crystal	system	functional	remark	result
interface between Si4O5N2 and Si(001)	Si dangling bond (backed by three Si, a centre of the Pb family) near the interface, 0.9 Å into the Si from interface 1, total charge 0, reaction: Si• + H2 → Si-H + H	LC-ωPBE	one path at one site in one model; the released atom ends up bonded, not free; the reactants have a lower arrangement; the same calculation in HSE06 missed its lab check	energy of the initial state relative to the neutral dangling bond alone and H2 in the gas 0.77 eV
free-standing (011) slab of monoclinic (P21/c) ZrO2 with 8 cation layers	1 × (O → 2 Cl) per face per cell, cell area 38 Å²	r²SCAN+rVV10	not checked against measurements	spacing between cation layers 1 and 2 (counted from the surface, mean of both faces) 1.487 Å; spacing between cation layers 2 and 3 (counted from the surface, mean of both faces) 2.163 Å; spacing between cation layers 3 and 4 (counted from the surface, mean of both faces) 1.549 Å; spacing between cation layers 4 and 5 (counted from the surface, mean of both faces) 2.162 Å